DFT results

We ran DFT (r2SCAN) on RbCl (space group R3m) and found that its harmonic mean of the directional hole effective masses is 1.929 m_0.
When Na2MgSnS4 (space group I-42m) is calculated with DFT-PBEsol (remark: doubtful), the harmonic mean of the directional hole effective masses is 0.774 m_0.
We ran DFT (r2SCAN) on Ca3GeO5 (space group P-43m) and found that its harmonic mean of the directional hole effective masses is 2.145 m_0.
When Mg$_{3}$ZnCd$_{2}$S$_{4}$Se$_{2}$ (space group #1) is calculated with DFT-PBEsol, the harmonic mean of the directional hole effective masses is 0.523 m_0.
When SrCaSCl$_{2}$ (space group #10) is calculated with rev-vdW-DF2, the harmonic mean of the directional hole effective masses is 1.035 m_0.
When K$_{2}$HfPoO$_{6}$ (space group #225) is calculated with hybrid DFT (HSE06) (remark: doubtful), the harmonic mean of the directional hole effective masses is 1.386 m_0.
We ran LAK on Ga2SeSTe (space group Cc, monoclinic) (+4.5% shear, axes [010] and [001]) (remark: doubtful) and found that its harmonic mean of the directional hole effective masses is 0.610 m_0.
We ran DFT (LDA) on Bi2Si2O7 (space group C2/m) and found that its harmonic mean of the directional hole effective masses is 0.866 m_0.
We ran DFT (LDA) on C$_{10}$H$_{4}$Cl$_{2}$N$_{4}$Se$_{4}$ (space group #14) (remark: doubtful) and found that its harmonic mean of the directional hole effective masses is 2.345 m_0.
When Lu$_{3}$NbO$_{7}$ (space group #63) is calculated with DFT (r2SCAN), the harmonic mean of the directional hole effective masses is 3.188 m_0.
When cuprous hydride (space group #186) (+2.4% (0001) biaxial strain) is calculated with DFT (LDA), the harmonic mean of the directional hole effective masses is 0.413 m_0, the E$_{strained}$ − E$_{unstrained}$ is 3.725 meV atom⁻¹ and the average in-plane stress (tensile positive) is 3.297 GPa.
We ran DFT (r2SCAN) on SrMg$_{2}$P$_{2}$O$_{8}$ (space group #148) (in the unit cell of SrMg$_{2}$As$_{2}$O$_{8}$) (remark: doubtful) and found that its harmonic mean of the directional hole effective masses is 2.884 m_0.
When palmierite-type barium orthovanadate is calculated with DFT (r2SCAN), the harmonic mean of the directional hole effective masses is 2.293 m_0.
When C$_{6}$H$_{12}$N$_{2}$O$_{8}$ (space group #2) (under 6 GPa) is calculated with r2SCAN+D3(BJ)-ATM, the harmonic mean of the directional hole effective masses is 1.870 m_0.
When La2GeBr2 (space group P-3m1) is calculated with LDA (VWN) (remark: doubtful: the gap is so narrow that the bands may be inverted), the harmonic mean of the directional hole effective masses is 0.859 m_0.
When BiAsO4 (space group I41/amd) is calculated with DFT-PBEsol, the harmonic mean of the directional hole effective masses is 0.773 m_0, the Hill-averaged shear modulus G$_{H}$ is 35.93 GPa, the Hill-averaged Young's modulus is 97.86 GPa, the elastic stiffness constant C$_{11}$ is 192.8 GPa, the elastic stiffness constant C$_{12}$ is 43.08 GPa and the elastic stiffness constant C$_{13}$ is 86.66 GPa.